Simulation summary

Cu2MgBr4 [I-42m]; r2SCAN+rVV10; average electron effective mass: 0.28 mₑ
monoclinic CoC2O4·2H2O; r2SCAN+U+rVV10; average electron effective mass: 4.90 mₑ
C6H6Cl2CuN4 [P-1]; r2SCAN+rVV10; average electron effective mass: 15.00 mₑ
FrOH·H2O [Amm2]; r2SCAN meta-GGA; average electron effective mass: 0.36 mₑ
Cs3HSe2O8 [C2/m]; r2SCAN meta-GGA; average electron effective mass: 0.58 mₑ
Na3Rh2VS6 [C2/m]; r2SCAN meta-GGA; average electron effective mass: 3.30 mₑ
K4Sc3RuO8 [R-3m]; r2SCAN meta-GGA; average electron effective mass: 38.00 mₑ
C16H28Co2N2O22P4 [P-1]; r2SCAN+rVV10; average electron effective mass: 6.60 mₑ
Tl2FeBr2F2 [C2/m]; r2SCAN+U+rVV10; average electron effective mass: 0.47 mₑ
RbNiRhS3 [P2_1/m]; r2SCAN meta-GGA; average electron effective mass: 10.00 mₑ
alpha-GaO(OH) [Pnma]; r2SCAN meta-GGA; average electron effective mass: 0.32 mₑ
double perovskite La2MnTiO6; r2SCAN+U; average electron effective mass: 4.40 mₑ
CdIn2Se2S2 [C2]; r2SCAN+rVV10; average electron effective mass: 0.19 mₑ
RbInI4 [R3c]; r2SCAN+rVV10; average electron effective mass: 1.10 mₑ
GaSb3(PO4)6 [R3]; r2SCAN meta-GGA; average electron effective mass: 0.74 mₑ
Tl4LaNp3O12 [Im-3m]; r2SCAN meta-GGA; average electron effective mass: 3.20 mₑ